[HSE12s] TaMo3 in Immm: density of states within about 0.4 eV of the Fermi level = 0.415 states/eV per atom
[optB86b-vdW] SrMgPdGe2 in F222: density of states within about 0.4 eV of the Fermi level = 0.397 states/eV per atom